First-principles data

## adsorbate-free GaN(10-10), ordered monolayer of the phosphonic acid C12H27O3P (R-PO(OH)2 → RPO3H* + H*, R = dodecyl, H* on a surface anion), areal density 2.43 nm⁻², 2-molecule supercell
optB88-vdW on rev-vdW-DF2 geometries results
remark: not checked against measurements; protons moved, so the layer isn't quite the equation's product
per-molecule reaction energy ΔEr (from the uncoated surface and gaseous reactant, ΔEr < 0 favorable): -6.48 eV

## dissociation of adsorbed HI into adsorbed H and I on the Si-terminated (112) surface of tetragonal WSi2 at an initial oxygen coverage of 14.5 atoms/nm², A = 1.24 nm²
r2SCAN+rVV10//rev-vdW-DF2 results
remark: the same calculation in rev-vdW-DF2 missed its lab check on clean surfaces' barriers; the layer has a lower arrangement that the search missed; the barrier may be too high, as the path starts above the reactants' lowest state; the surface itself rearranges; the layer rearranges into a higher form than its reference, and a lower one may exist; may include a further rebuilding of the surface; the clean surface's value is doubtful
TS energy shift, covered minus clean surface, gas-referenced: 2.05 eV

## amorphous In-Ga oxide (In:Ga = 1:2), Ga atom (with a share of the trapped electrons; neighbours O at 1.90, 1.90 and 1.91 Å; nearest metal Ga at 2.39 Å; 2.25 Å from the defect) at an O vacancy holding one H (charge -1; as H on metal; the missing O was bonded to 3 Ga; nearest metals Ga at 1.9 Å, Ga at 2.2 Å, Ga at 2.5 Å, Ga at 2.5 Å and Ga at 2.9 Å)
LAK ΔSCF on r2SCAN geometries results
remark: not checked against measurements; a learned potential made the glass; metals trap two of the electrons, and in HSE06 such forms are almost never as stable as charge +1; includes a lasting rearrangement of the glass; without the cell's charged background, about 0.2 eV higher per unit of positive charge
EB(Ga 2p) − ⟨EB(Ga 2p, defect-free film)⟩: -0.66 eV

## crystalline InGaZnO4 (R3m) containing 4.9×10²⁰ cm⁻³ of substitutional F on 1% of the O positions, Ga and Zn each in their own layers, supercell of neutral dopants, 3m dopant site with 1 Ga and 3 Zn nearest neighbors, lattice constants from undoped r2SCAN, SOC not included
TASK on r2SCAN geometries results
remark: the same calculation in HSE06 missed its lab check; another form is close in energy, and other methods may prefer it
electron optical mass parallel to c for the rigid-band host at equal carrier concentration: 0.376 m_0
conductivity effective mass perpendicular to c (pristine host, rigid-band model, same electron density): 0.366 m_0